DFT results

- PtIr3La2P4 in P-4m2: r2SCAN 5d orbital population per La atom (occupied states) 2.3, normalized first moment of the occupied La 5d projected density of states about EF -3.29 eV, 4f orbital population per La atom (occupied states) 0.2, normalized first moment of the occupied La 4f projected density of states about EF -2.21 eV, 5d orbital population per Ir atom (occupied states) 7.9, normalized first moment of the occupied Ir 5d projected density of states about EF -3.52 eV
- Au2Cs6H3Cl in C2/m: r2SCAN+rVV10 Cl-site Vzz -0.28 ×10²¹ V/m², Cl-site field-gradient asymmetry parameter 0.93, magnitude of CQ(Cl) 0.548 MHz, highest-frequency Cl NQR line 0.311 MHz